DFT results

[r2SCAN-D4//ωB97X-D3(BJ)] gas-phase abstraction Cu(P(CH3)3)(acac) + OH → Cu(P(CH2)(CH3)2)(acac) + H2O, acac: acetylacetonate (remark: the same calculation in ωB97M-V missed its lab check on transition metals' reaction enthalpies): enthalpy change from reactants to products at 298 K = -90.7 kJ/mol